DFT results

We ran PET-OMat-S (machine-learned potential) on Sc$_3$Sb$_2$Se (No. 164) and found that its G$_{VRH}$ is 35.36 GPa, its Young's modulus E in the Hill approximation is 90.40 GPa, its elastic stiffness coefficient c$_{11}$ is 109.7 GPa, its elastic stiffness coefficient c$_{12}$ is 39.40 GPa, its elastic stiffness coefficient c$_{13}$ is 53.00 GPa and its elastic stiffness coefficient c$_{33}$ is 101.0 GPa.
When KRhS$_2$ (No. 164) is calculated with PBEsol, the bulk modulus K is 73 GPa.
We ran r2SCAN+D3(BJ) on SnCl3 (C2/m) (at 6 GPa) (remark: doubtful: the cells may differ in a second way, such as a distortion that only some of them made, so their differences needn't come from the stated change; without LO-TO splitting) and found that its ω$_{max}$(Γ) is 381 cm^-1.
We ran HSE06 on Sn$_2$ZrS$_2$Se$_4$ (No. 164) (remark: doubtful: it includes the strain energy of another functional's geometry) and found that its E$_f$ is -0.8 eV/atom.
We ran PBEsol on ordered Mg$_{0.25}$Cd$_{0.75}$S$_{0.5}$Te$_{0.5}$ (No. 6) and found that its effective mass of electrons is 0.11 m_0.
We ran PBEsol on AgSb$_3$O$_6$ (No. 10) (on the lattice of AgBi3O6) and found that its DOS within ~0.2 eV of E$_F$ is 0.266 states/eV per atom.
When LuScInF$_7$ (No. 38) is calculated with SevenNet-0 (machine-learned potential), the V/N is 16 Å3/atom.
We ran HSE06 on Ir2CuAgAl4 (C222) and found that its bulk modulus K is 184 GPa.
When RaAuSeF (No. 129) (-1.5% biaxial strain in the (110) plane, other dimensions held) is calculated with PBEsol, the lowest optical-branch frequency at the BZ center (negative for an imaginary mode) is -49.90 cm^-1.
We ran DD-r2SCANH on ordered Mg$_{0.25}$Hg$_{0.5}$Zn$_{0.25}$S (No. 121) and found that its computed VBM–CBM gap is 2.2 eV.
When Fe$_4$Ag$_5$ (No. 139) is calculated with r2SCAN, the V/N is 15 Å3/atom.
When TaNbWRu (P4mm) is calculated with HSE06, the elastic stiffness coefficient c$_{13}$ is 154.1 GPa, the elastic stiffness coefficient c$_{33}$ is 475.7 GPa, the elastic stiffness coefficient c$_{44}$ is 88.83 GPa, the Poisson's ratio (Hill) is 0.310, the longitudinal sound speed in the polycrystalline material is 5.406 km/s and the polycrystalline transverse sound velocity is 2.835 km/s.
When PtAg$_3$ (No. 221) (at 8 GPa) is calculated with LDA, the V/N is 15 Å3/atom.
When BaCdSe$_2$ (No. 194) is calculated with PBEsol (remark: doubtful), the mean high-frequency relative permittivity is 7.919 and the directionally averaged long-wavelength refractive index is 2.814.
We ran PBEsol on InGa$_3$Al$_2$P$_6$ (No. 25) (remark: doubtful) and found that its static dielectric constant ε$_0$ is 12.
When CaPtP (No. 109) is calculated with MACE-MPA-0 (machine-learned potential), the G$_{VRH}$ is 39.32 GPa, the Young's modulus E in the Hill approximation is 104.2 GPa, the elastic stiffness coefficient c$_{11}$ is 145.2 GPa, the elastic stiffness coefficient c$_{12}$ is 60.35 GPa, the elastic stiffness coefficient c$_{13}$ is 80.04 GPa and the elastic stiffness coefficient c$_{33}$ is 171.8 GPa.
When ordered In$_{0.75}$Ga$_{0.25}$As$_{0.75}$Sb$_{0.25}$ (No. 6) (+1.5% uniaxial strain along [001], other dimensions held) is calculated with HISS+SOC, the E$_{strain}$ is 2.555 meV/atom and the uniaxial stress (+ tensile, − compressive) is 1.806 GPa.
When Lu$_3$GaInN$_5$ (No. 44) is calculated with r2SCAN+SOC (remark: doubtful: it includes the strain energy of another functional's geometry), the E$_f$ is -1.2 eV/atom.
We ran HSE06 on Mg$_2$AlNbO$_6$ (No. 225) and found that its ρ$_{calc}$ is 4.101 g cm⁻³, its mean distance to the closest neighbouring atom is 2.013 angstrom, its lattice parameter a is 7.538 angstrom and its average distance from Mg to its 12 nearest neighbors is 2.666 angstrom.
When Au$_3$SbSeTe$_3$ (No. 160) is calculated with r2SCAN, the V/N is 27 Å3/atom.
We ran HSE06 on ZnCrF$_6$ (No. 148) (+2.4% uniaxial strain along [0001], other dimensions held) and found that its mean distance to the closest neighbouring atom is 1.847 angstrom, its d$_{min}$(F–first shell) is 1.819 angstrom and its maximum distance from F to its first-shell neighbors is 2.041 angstrom.
When YNiCuSi$_2$ (No. 119) is calculated with LDA, the DOS within ~0.2 eV of E$_F$ is 0.372 states/eV per atom.
We ran PBEsol on potassium lanthanum sulfide (No. 194) and found that its computed smallest direct gap is 2.744 eV.
When BaCu$_2$O$_2$ (No. 141) (at 6 GPa) is calculated with HSE06, the computed VBM–CBM gap is 2.7 eV.